Fm-3m SrSe(100) on F-43m YNiSb(110), fit 2 by r²SCAN+rVV10 with HSE06 band edges → valence band offset E$_v$(SrSe) − E$_v$(YNiSb) -1.74 eV, conduction band offset E$_c$(SrSe) − E$_c$(YNiSb) 0.794 eV
tungsten trioxide (001) (P4/nmm) on top of molybdenum trioxide (100) (Pnma) by r²SCAN+rVV10 with HSE06 band edges → valence band offset E$_v$(WO$_3$) − E$_v$(MoO$_3$) 0.770 eV, conduction band offset E$_c$(WO$_3$) − E$_c$(MoO$_3$) -0.769 eV
gallium antimonide (110) (F-43m) on top of BaCu$_2$Se$_2$(001) (Pnma) by r²SCAN+rVV10 with HSE06 band edges → valence band offset E$_v$(GaSb) − E$_v$(BaCu$_2$Se$_2$) 0.576 eV, conduction band offset E$_c$(GaSb) − E$_c$(BaCu$_2$Se$_2$) -0.500 eV
P42/nmc HfO2(001) on F-43m GaAs(100) by r²SCAN+rVV10 with HSE06 band edges → valence band offset E$_v$(HfO$_2$) − E$_v$(GaAs) -4.62 eV, conduction band offset E$_c$(HfO$_2$) − E$_c$(GaAs) 0.381 eV [measured: the interface of GaAs with HfO2: valence band offset 2.59 eV (GaAs's edge is the higher, film, HR-XPS core-level); the interface of HfO2 with GaAs: conduction band offset 1.9 eV (in size)]
copper gallium telluride (110) (I-42d) on top of germanium telluride (11-20) (R3m) by r²SCAN+rVV10 with HSE06 band edges → valence band offset E$_v$(CuGaTe$_2$) − E$_v$(GeTe) -0.284 eV, conduction band offset E$_c$(CuGaTe$_2$) − E$_c$(GeTe) 0.211 eV
barium fluoride (110) (Fm-3m) on top of zirconia(110) (Pca2$_1$), coincidence cell 2 by r²SCAN+rVV10 with HSE06 band edges → valence band offset E$_v$(BaF$_2$) − E$_v$(ZrO$_2$) -3.00 eV, conduction band offset E$_c$(BaF$_2$) − E$_c$(ZrO$_2$) 0.331 eV
P2/c InNbO4(110) on R-3m RbHoSe2(10-14) by r²SCAN+rVV10 with HSE06 band edges (remark: 4f levels left out) → valence band offset E$_v$(InNbO$_4$) − E$_v$(RbHoSe$_2$) -2.61 eV, conduction band offset E$_c$(InNbO$_4$) − E$_c$(RbHoSe$_2$) -0.308 eV
gallium(II) sulfide (0001) (P6$_3$/mmc) on top of gallium germanium telluride (0001) (R-3m) by r²SCAN+rVV10 with HSE06 band edges → valence band offset E$_v$(GaS) − E$_v$(GaGeTe) -1.41 eV, conduction band offset E$_c$(GaS) − E$_c$(GaGeTe) 0.0600 eV